Calculated properties

Within r2SCAN on r2SCAN+rVV10 geometries, a vacuum-separated ZrO2 (001) slab containing 6 cation layers and constructed from the monoclinic structure (space group P21/c) (2×1 lateral cell (54 Å²), no adsorbates, 1 substitutional Hf at Zr sites, dopants in the subsurface cation layer) (remark: not checked against measurements) is found to have a solution energy (taking up monoclinic HfO2 and giving off monoclinic ZrO2) of -0.007 eV per Hf and a dopant-induced shift in the vacuum-level step ΔE_vac (dopant side minus far side) of 0.02 eV.
Within one-shot HSE06 on r2SCAN+rVV10 orbitals and geometries, a free-standing (111) film of 6 cation layers cut from cubic (fluorite, Fm-3m) CeO2 (1×2 cell, bare, doped with 1 Hf for Ce per 102 Å² cell, dopants in the second cation layer) (remark: not checked against measurements) is found to have a solution energy (taking up monoclinic HfO2 and giving off fluorite CeO2) of 0.761 eV per Hf.